HSE06 ΔSCF on r2SCAN+rVV10 geometries predicts that a surface O atom (bonded to H and Si, and to Ti of the adsorbate; 0.4 Å below the adsorbate-free surface's top heavy atom) beside intact adsorbed TiF4 on OH-terminated amorphous SiO2 (4.1 OH nm⁻²) (surface coverage 0.69 nm⁻²) (remark: its lab check passed, but had no case like this; one small patch, and a learned potential made the glass; the surface is metastable, as it has a lower form) has a BE(O 1s) relative to E_vac of the surface prior to adsorption (single-line experimental calibration) of 539.57 eV and an oxygen 1s core-electron binding energy shift (ΔCEBE) from the same level in the substrate of 1.40 eV.

PBEsol ΔSCF on r2SCAN+rVV10 geometries predicts that a surface O atom (bonded to H and Hf, and to Ga of the adsorbate; accepting an H bond from O; 0.1 Å above the adsorbate-free surface's top heavy atom) beside intact adsorbed GaEt3 on surface-hydroxylated m-HfO2(-111) (2.3 OH_t and 2.3 OH_br per nm²) (surface coverage 0.76 nm⁻²) (remark: its lab check passed, but had no case like this) has a BE(O 1s) relative to E_vac of the surface prior to adsorption (single-line experimental calibration) of 536.49 eV and an oxygen 1s core-electron binding energy shift (ΔCEBE) from the same level in the substrate of 1.14 eV.

r2SCAN ΔSCF on r2SCAN+rVV10 geometries predicts that a surface O atom (bonded to H and 2 Al, and to Al of the adsorbate; donating 2 H bonds to O; 0.2 Å above the adsorbate-free surface's top heavy atom) beside intact adsorbed AlMe2F on hydroxylated α-Al2O3(0001), with 15.3 bridging OH per nm² (coverage 0.73 per nm²) (remark: its lab check passed, but had no case like this) has a BE(O 1s) relative to E_vac of the surface prior to adsorption (single-line experimental calibration) of 536.54 eV, an oxygen 1s core-electron binding energy shift (ΔCEBE) from the same level in the substrate of 2.30 eV, an O 1s initial-state shift vs. the substrate line of 1.77 eV and a final-state relaxation term in BE(O 1s) − BE(substrate O 1s) of 0.53 eV.